Simulation summary

MgNiB₄ in #65 by DFT-r2SCAN (remark: metallic, and in good metals electrons carry most of the heat) => K/G 1.63, P-wave velocity VP 9.32 km/s, shear sound velocity 5.41 km/s, mean acoustic wave velocity 6.01 km/s, θ_Debye 872 K, minimum lattice thermal conductivity 2.7 W/mK
BaSr4Mg5 in P4/mmm by DFT-r2SCAN (remark: metallic, and in good metals electrons carry most of the heat) => K/G 1.71, P-wave velocity VP 3.61 km/s, shear sound velocity 2.07 km/s, mean acoustic wave velocity 2.30 km/s, θ_Debye 204 K, minimum lattice thermal conductivity 0.38 W/mK
MnBe₂ in #194 by DFT-r2SCAN (remark: metallic, and in good metals electrons carry most of the heat) => K/G 0.67, P-wave velocity VP 8.45 km/s, shear sound velocity 5.96 km/s, mean acoustic wave velocity 6.47 km/s, θ_Debye 914 K, minimum lattice thermal conductivity 2.6 W/mK
La₅Sc₄ in #139 by DFT-r2SCAN (remark: metallic, and in good metals electrons carry most of the heat) => K/G 1.69, P-wave velocity VP 3.36 km/s, shear sound velocity 1.93 km/s, mean acoustic wave velocity 2.15 km/s, θ_Debye 201 K, minimum lattice thermal conductivity 0.40 W/mK